LuInO2F2 (Pc) was studied in HSE06 hybrid DFT (remark: doubtful: it includes the strain energy of another functional's geometry), where its energy of mixing from InOF and LuOF in the P21/c structure equals 20.26 meV/atom.